Simulation summary

| crystal | system | method | remark | TS energy shift, covered minus clean surface, gas-referenced [eV] |
|---|---|---|---|---|
| dissociation of adsorbed N₂H₄ into 2 adsorbed NH₂ on Mo(110) with 2.9 preadsorbed (CH₃)₃CN per nm² | surface cell area 1.75 nm² | optB88-vdW//rev-vdW-DF2 | the same calculation in rev-vdW-DF2 missed its lab check on clean surfaces' barriers; the clean surface's cell may differ in width | 0.61 |
| H loss from Si₂H₆* to give SiH₃SiH₂* and H* on the Si-terminated (10-12) facet of TaSi₂ already carrying 15.7 F adatoms per nm² | surface cell area 1.53 nm² | optB88-vdW//rev-vdW-DF2 | the same calculation in rev-vdW-DF2 missed its lab check on clean surfaces' barriers; the layer has a lower arrangement that the search missed; the surface itself rearranges; counts from the reactant's rearranged layer; the search may have missed a lower arrangement of the layer; may include a further rebuilding of the surface; it binds differently on the clean surface; the clean surface's value is doubtful | 1.29 |
| Al(CH₃)₂Cl(ads) → Al(CH₃)Cl(ads) + CH₃(ads) on Al₃Sc(111) (Al/Sc termination, Al precoverage 16.4 nm⁻²) | surface cell area 1.16 nm² | r2SCAN+rVV10//rev-vdW-DF2 | the same calculation in rev-vdW-DF2 missed its lab check on clean surfaces' barriers; the saddle has no imaginary mode on a rigid slab; the surface itself rearranges; it binds differently on the clean surface | 0.03 |
| the reaction Ir(CH2CHCHCH2)(Cp)* → Ir(CH2CHCCH2)(Cp)* + H* on Ir(211) precovered with 5.5 H per nm² | 1.82 nm² cell | r2SCAN+rVV10//rev-vdW-DF2 | the same calculation in rev-vdW-DF2 missed its lab check on clean surfaces' barriers; the clean surface was searched harder than the layer; it binds differently on the clean surface | 1.74 |
| reaction Ru(acac)2(CO)2* → Ru(acac)2(CO)* + CO* on Al-terminated RuAl(100) precovered with 4.3 C2H5 per nm² | 1.61 nm² cell, acac: acetylacetonate | rev-vdW-DF2 | this method missed its lab check on clean surfaces' barriers; it binds differently on the clean surface | 2.78 |
| CH₃CH₂OH* → CH₃CH₂O* + H* on Ru(0001) precovered with 2.9 CH₂CHCH₂/nm² | surface cell area 1.02 nm² | rev-vdW-DF2 | this method missed its lab check on clean surfaces' barriers; it binds differently on the clean surface | 0.00 |
| the reaction Co(CH2CHCH2)(CO)3* → Co(CH2CHCH)(CO)3* + H* on Si-terminated CoSi2(111) precovered with 6.1 Co per nm² | 1.49 nm² cell | r2SCAN+rVV10//rev-vdW-DF2 | the same calculation in rev-vdW-DF2 missed its lab check on clean surfaces' barriers; may include the slab's own magnetism; it binds differently on the clean surface; further bonds break past the saddle | -0.50 |
| dissociation of adsorbed Al(CH₃)₂Cl into adsorbed Al(CH₃)₂ and Cl on Al/Ir-terminated IrAl(110) with 9.8 preadsorbed F atoms per nm² | surface cell area 1.02 nm² | rev-vdW-DF2 | this method missed its lab check on clean surfaces' barriers; the layer has a lower arrangement that the search missed; the saddle has no imaginary mode on a rigid slab; the surface itself rearranges; the layer rearranges into a higher form than its reference, and a lower one may exist; the search may have missed a lower arrangement of the layer; may include a further rebuilding of the surface; it binds differently on the clean surface; the clean surface's value is doubtful | -1.06 |
| Br loss from TaBr₅* to give TaBr₄* and Br* on the Al-terminated (110) facet of Al₃Ta already carrying 17.2 H adatoms per nm² | surface cell area 1.4 nm² | optB88-vdW//rev-vdW-DF2 | the same calculation in rev-vdW-DF2 missed its lab check on clean surfaces' barriers; the saddle has no imaginary mode on a rigid slab; the surface itself rearranges; the layer rearranges into a higher form than its reference, and a lower one may exist; the search may have missed a lower arrangement of the layer; may include a further rebuilding of the surface; the saddle is mainly another motion than the bond's breaking; it binds differently on the clean surface | 1.01 |
| the reaction AlH3(N(CH3)3)* → AlH2(N(CH3)3)* + H* on Al-terminated θ-CuAl2(001) precovered with 1.1 hfac per nm² | 1.83 nm² cell, hfac: hexafluoroacetylacetonate | rev-vdW-DF2 | this method missed its lab check on clean surfaces' barriers; the clean surface's cell may differ in width | -0.45 |
| cleavage of adsorbed Si₂Cl₆ to adsorbed SiCl₂SiCl₃ plus adsorbed Cl on Ni-terminated δ-Ni₂Si(100) (b < a < c) precovered to 22.9 Ni per nm² | surface cell area 1.05 nm² | r2SCAN+rVV10//rev-vdW-DF2 | the same calculation in rev-vdW-DF2 missed its lab check on clean surfaces' barriers; may include the slab's own magnetism; the saddle is mainly another motion than the bond's breaking; the clean surface's value is doubtful | -0.46 |
| SiH₃N(CH₃)₂(ads) → SiH₂N(CH₃)₂(ads) + H(ads) on NbSi₂(10-12) (Si termination, Si precoverage 13.7 nm⁻²) | surface cell area 1.53 nm² | optB88-vdW//rev-vdW-DF2 | the same calculation in rev-vdW-DF2 missed its lab check on clean surfaces' barriers; the layer has a lower arrangement that the search missed; the barrier may be too high, as the path starts above the reactants' lowest state; it binds differently on the clean surface | 1.43 |
| reaction Rh(hfac)(CO)2* → Rh(CF3C(O)CC(CF3)O)(CO)2* + H* on Rh(211) precovered with 10.1 H per nm² | 1.78 nm² cell, hfac: hexafluoroacetylacetonate | r2SCAN+rVV10//rev-vdW-DF2 | the same calculation in rev-vdW-DF2 missed its lab check on clean surfaces' barriers; the barrier may be far too high, as the path may not begin at the reactant's lowest pose; the slab's lower magnetic state isn't used; it binds differently on the clean surface | 1.02 |
| reaction NiCp(NO)* + H* → Ni(NO)* + CpH* on Si-terminated NiSi2(111) precovered with 7.8 H per nm² | surface cell area 1.15 nm² | rev-vdW-DF2 | this method missed its lab check on clean surfaces' barriers; the surface itself rearranges; the layer rearranges into a higher form than its reference, and a lower one may exist; the clean surface was searched harder than the layer; DFT didn't follow the whole path; it binds differently on the clean surface | 0.61 |
| SiH₃Cl(ads) → SiH₃(ads) + Cl(ads) over Cp-precovered (1.9 per nm²) Co/Si-terminated CoSi(100) | surface cell area 1.56 nm² | RPBE//rev-vdW-DF2 | the barrier may be too high, as the path starts above the reactants' lowest state; the clean surface's value is doubtful; the clean surface's cell may differ in width | 0.23 |
| PtF₆(ads) → PtF₅(ads) + F(ads) on Si-terminated PtSi(011), axes b < a < c, at an H precoverage of 2.5 nm⁻² | surface cell area 1.58 nm² | optB88-vdW//rev-vdW-DF2 | the same calculation in rev-vdW-DF2 missed its lab check on clean surfaces' barriers; the clean surface's value is doubtful; further bonds break past the saddle | -0.04 |
| TiCl₄* dissociation to TiCl₃* and Cl* on N(CH₃)₂-precovered (3.7 nm⁻²), Si-terminated C54-TiSi₂(111) | surface cell area 1.36 nm² | r2SCAN+rVV10//rev-vdW-DF2 | the same calculation in rev-vdW-DF2 missed its lab check on clean surfaces' barriers; the surface itself rearranges; the layer rearranges into a higher form than its reference, and a lower one may exist; it binds differently on the clean surface | 0.94 |
| Al(CH₃)₂Cl(ads) → Al(CH₃)₂(ads) + Cl(ads) over Cp-precovered (3.7 per nm²) Al/Ni-terminated NiAl(110) | surface cell area 1.64 nm² | optB88-vdW//rev-vdW-DF2 | the same calculation in rev-vdW-DF2 missed its lab check on clean surfaces' barriers; only an estimate, as no saddle converged; it binds differently on the clean surface; the clean surface's cell may differ in width | 1.03 |
| the reaction AlH(CH3)2* → AlH(CH3)* + CH3* on Al-terminated Al3Ti(110) precovered with 15.0 F per nm² | 1.4 nm² cell | r2SCAN+rVV10//rev-vdW-DF2 | the same calculation in rev-vdW-DF2 missed its lab check on clean surfaces' barriers; the layer has a lower arrangement that the search missed; the barrier may be too high, as the path starts above the reactants' lowest state; the saddle has no imaginary mode on a rigid slab; the surface itself rearranges; the layer rearranges into a higher form than its reference, and a lower one may exist; may include a further rebuilding of the surface; the saddle is mainly another motion than the bond's breaking; it binds differently on the clean surface; the clean surface's value is doubtful | 2.17 |